rhombohedral DyCsSe2 (space group No. 166) / hybrid DFT (HSE06) (remark: doubtful: the run may have ended in a false, metastable or unconverged electronic or spin state) / density of states within about 0.2 eV of the Fermi level 0.726 states/eV per atom / spin polarisation near the Fermi level -100 %
NiSi (space group Pmmn), +1.12% shear strain between [001] and [010] / N12-SX / density of states within about 0.2 eV of the Fermi level 0.183 states/eV per atom / mean Fermi velocity 8.033 10⁵ m/s
cubic BaAu (space group No. 221) / DFT (PBEsol) / density of states within about 0.2 eV of the Fermi level 0.799 states/eV per atom / mean Fermi velocity 6.243 10⁵ m/s / shear modulus (Hill average) 16.38 GPa / Young's modulus (Hill average) 43.21 GPa / energy relative to the Pnma structure 37.40 meV/atom / Poisson's ratio (Hill average) 0.319
cubic Ti3GaC (space group No. 221), under biaxial strain of +3% in the (001) plane, other dimensions fixed / DFT (PBEsol) / density of states within about 0.2 eV of the Fermi level 0.686 states/eV per atom / energy relative to the unstrained cell 30.89 meV/atom / mean in-plane stress, positive in tension 10.91 GPa
orthorhombic CrIr3Ru2 (space group No. 38) / rSCAN / density of states within about 0.2 eV of the Fermi level 0.751 states/eV per atom
monoclinic TaPdTe4 (space group No. 8) / HSEsol / density of states within about 0.2 eV of the Fermi level 0.434 states/eV per atom
rhombohedral Ti3Mo2C2N3 (space group No. 160), at 12 gigapascals / DFT (LDA) / density of states within about 0.2 eV of the Fermi level 0.417 states/eV per atom
tetragonal Sc5IrIn4 (space group No. 123), (001) plane strained biaxially by -1% / SCAN+rVV10 / density of states within about 0.2 eV of the Fermi level 0.816 states/eV per atom
MoTiSe3Te (space group Cm), on the lattice of HfTiSe3Te / r2SCAN+rVV10 / density of states within about 0.2 eV of the Fermi level 0.806 states/eV per atom
Ta6FeSb2 (space group P-62m) / DFT (PBEsol) / density of states within about 0.2 eV of the Fermi level 0.599 states/eV per atom / shear modulus (Hill average) 72.95 GPa / Young's modulus (Hill average) 194.8 GPa / elastic constant C11 307.6 GPa / elastic constant C12 164.7 GPa / elastic constant C13 142.3 GPa
monoclinic Ni2In5 (space group No. 12) / DFT (r2SCAN) / density of states within about 0.2 eV of the Fermi level 0.463 states/eV per atom
In6Te2S (space group C2/m) / DFT (LDA) / density of states within about 0.2 eV of the Fermi level 0.305 states/eV per atom
orthorhombic TaW2Sn (space group No. 40) / DFT (r2SCAN) / density of states within about 0.2 eV of the Fermi level 0.426 states/eV per atom
tetragonal In2GaPBi2 (space group No. 119), under +2.4% shear between [001] and [110] / DFT (r2SCAN) / density of states within about 0.2 eV of the Fermi level 0.040 states/eV per atom / energy relative to the unstrained cell 1.696 meV/atom / shear stress 0.707 GPa
tetragonal LaCuGa3 (space group No. 107), +1% uniaxial deformation along [110] / DFT (PBEsol) / density of states within about 0.2 eV of the Fermi level 0.315 states/eV per atom / energy relative to the unstrained cell 0.494 meV/atom
tetragonal TaTiRu2 (space group No. 123) / hybrid DFT (HSE06) / density of states within about 0.2 eV of the Fermi level 0.523 states/eV per atom / mean Fermi velocity 5.256 10⁵ m/s